DFT results

tetragonal MgAuZn2 intermetallic in P4/mmm by HISS => average DOS within approximately ±0.2 eV of the Fermi level 0.258 states/eV per atom, ⟨v_F⟩ 13.07 10⁵ m/s
tetragonal ZrPd2Zn intermetallic in I4/mmm by r²SCAN => e-ph resistivity at room temperature (I ∥ ab) 32.33 μΩ-cm, phonon-induced electrical resistivity in the c direction at room temperature 43.60 μΩ-cm, λ_ep 0.339, mean free path of electrons at room temperature 22.40 nm
rhombohedral bismuth aluminum selenide (Bi3AlSe6) in R3m by PET-OMAD-S+D3(BJ) (machine-learned potential) => lowest zone-centre optic mode frequency (negative when imaginary) 25.53 cm^-1
orthorhombic Ta6Cd3Ag intermetallic in Amm2 by PET-OMAD-S (machine-learned potential) => lowest zone-centre optic mode frequency (negative when imaginary) 30.97 cm^-1
rhombohedral vanadium molybdenum fluoride (VMoF6) in R-3, [11-20] axis strained uniaxially by +2.25% by MACE-MPA-0 (machine-learned potential) => lowest zone-centre optic mode frequency (negative when imaginary) 106.2 cm^-1
tetragonal ordered MgS0.8Te0.2 in I-4m2 by GGA-PBEsol => computed lowest direct bandgap 1.891 eV
tetragonal PbGeTe4 in I422, +0.5% (001) biaxial strain by LDA => lowest zone-centre optic mode frequency (negative when imaginary) -92.77 cm^-1
monoclinic Fr2K3I2Br3 in C2/m by r²SCAN => average distance from the K site to its first coordination shell 3.370 angstrom
rhombohedral In4GaAs3Sb2 in R3m, +0.5% (11-20) biaxial strain by SOGGA => V/N 29.5 A^3/atom
cubic rubidium yttrium ruthenium hydride (RbYRuH6) in F-43m by HSE => lowest zone-centre optic mode frequency (negative when imaginary) 54.88 cm^-1
triclinic Ca2Sn3Zn intermetallic in P1 by GGA-PBEsol => a-axis length 4.628 angstrom, b-axis lattice constant 6.188 angstrom, length of lattice vector c 6.244 angstrom, density 5.489 g cm⁻³, mean nearest-neighbor separation 2.901 angstrom, mean Zn–neighbor distance (4 nearest neighbors) 2.749 angstrom
tetragonal gold copper chloride (Au3CuCl4) in I-42m by PET-OMat-S (machine-learned potential) => V/N 25.2 A^3/atom
orthorhombic Au3SF2 in Immm, [100] axis strained uniaxially by +0.8% by r²SCAN+D3(BJ) => V/N 16.7 A^3/atom
tetragonal Pt5Au intermetallic in P4/mmm, -1.2% (001) biaxial strain by optB88-vdW => V/N 16.0 A^3/atom
CsKPdH2 in I4mm by r²SCAN => computed VBM–CBM gap 1.35 eV
monoclinic tin bismuth fluoride (SnBiF5) in C2/c by GGA-PBEsol => V/N 20.7 A^3/atom
GeGa2O4 in Ama2, +2% biaxial strain in the (010) plane by GFN1-xTB (tight binding) => V/N 16.0 A^3/atom
HfZrRu2Sb2 in P-4m2 by r²SCAN+SOC => V/N 20.8 A^3/atom
tetragonal NaRbK2OI2 in I4mm by LDA (remark: doubtful) => direction-averaged hole mass m_h (harmonic mean) 1.367 m0
ScAlCO in P63mc, -1.6% uniaxial strain along [1-100] by GGA-PBEsol => computed lowest direct bandgap 2.254 eV
NaSrInF6 in P312 by GGA-PBEsol (remark: without LO-TO splitting) => maximum zone-center phonon frequency (no LO-TO splitting) 485 cm^-1
tetragonal Zr4NiCu intermetallic in P4/mmm by GGA-PBEsol => computed VBM–CBM gap 0.00 eV
Zr4AlGa in I422 by SCAN => average DOS within approximately ±0.2 eV of the Fermi level 1.006 states/eV per atom
InGaSe2 in R3m by r²SCAN => computed VBM–CBM gap 0.00 eV
TaW4 in R-3m, +1% biaxial strain in the (11-20) plane by r²SCAN => a-axis length 4.535 angstrom, length of lattice vector c 13.96 angstrom, density 18.53 g cm⁻³, mean nearest-neighbor separation 2.745 angstrom, distance from tantalum to the closest atom in its first coordination shell 2.762 angstrom, longest Ta bond length in the first coordination shell 2.819 angstrom
trigonal hafnium mercury sulfide (HfHgS2) in P3m1 by RPA@r²SCAN => formation energy per atom -1.33 eV/atom
orthorhombic silver antimony selenide in Pnma by BLYP => computed VBM–CBM gap 0.96 eV [lab value: AgSbSe2 (Fm-3m): band gap 0.58 eV (298 K)]
tetragonal Sc3CoPd2 intermetallic in P4/mmm by BLYP => magnetic moment per atom 0.09 μB/atom
orthorhombic PtNi2 intermetallic in Cmcm by PET-OMat-S (machine-learned potential) => lowest zone-centre optic mode frequency (negative when imaginary) 102.5 cm^-1
orthorhombic Cd2AlPN4 in Pmn21 by mBEEF => V/N 12.1 A^3/atom
Sr4Au4As3P in Imm2, -0.5% biaxial strain in the (001) plane by HSE => lowest zone-centre optic mode frequency (negative when imaginary) 25.30 cm^-1
cubic TaCu2In intermetallic in Fm-3m, +3% (110) biaxial strain by PET-OMat-S (machine-learned potential) => elastic strain energy 16.57 meV/atom, mean in-plane stress (negative in compression) 5.319 GPa